Calculated properties

At the r2SCAN+D3(BJ) level, a two-dimensional structure of InSb2Te4 (two monolayers stacked with a 180° twist, tellurium above tellurium) (remark: doubtful) shows a density of states within about 0.2 eV of the Fermi level of 0.480 states/eV per atom.